Simulation summary

## Cu3AsSe4 [P-43m, cubic], phosphorus atom occupying a selenium lattice site (P(Se)), 25% P
DFT (PBEsol) results
N(E) within ~0.4 eV of EF: 0.463 states/eV per atom

## IrPt6Pd [P4/mmm, tetragonal]
DFT (PBEsol) results
N(E) within ~0.4 eV of EF: 1.454 states/eV per atom

## TiTaGe [P31m], Zr substituting for Ti, 1 in 9
AM05 results
N(E) within ~0.4 eV of EF: 0.765 states/eV per atom

## Ta3Pd2 [I4/mmm]
LDA+SOC results
N(E) within ~0.4 eV of EF: 0.754 states/eV per atom

## TiTaSi [P31m, trigonal], germanium atom occupying a silicon lattice site (Ge(Si)) (6-fold site), 1 in 9
hybrid DFT (HSE06) results
remark: doubtful: the average over energy may be far from the value at the Fermi level itself, and can even change the other way
N(E) within ~0.4 eV of EF: 0.560 states/eV per atom

## Sn3Ge2 [Cm]
hybrid DFT (HSE06) results
N(E) within ~0.4 eV of EF: 0.382 states/eV per atom

## Ir8Pt [I4/mmm]
DFT (PBEsol) results
N(E) within ~0.4 eV of EF: 1.002 states/eV per atom

## half-Heusler TiNiSb
DFT (r2SCAN) results
N(E) within ~0.4 eV of EF: 1.142 states/eV per atom

## ordered HfCuGe0.5Si0.5Sb [P-4m2, tetragonal]
DFT (r2SCAN) results
N(E) within ~0.4 eV of EF: 0.223 states/eV per atom

## InSb [Cmcm, orthorhombic], cobalt atom occupying an indium lattice site (Co(In)) (site 1 of 2), 8.33% Co
DFT (PBEsol) results
N(E) within ~0.4 eV of EF: 0.474 states/eV per atom

## V3Co13 [Amm2], neutral H interstitial, 32-atom cell
WC results
remark: doubtful
N(E) within ~0.4 eV of EF: 1.219 states/eV per atom
M_tot per cell: 20.09 Bohr magnetons
highest spin moment of any atom: 1.331 Bohr magnetons

## Co3Si [P6_3/mmc, hexagonal], tungsten atom occupying a silicon lattice site (W(Si)), 1 in 6
mBEEF results
N(E) within ~0.4 eV of EF: 0.890 states/eV per atom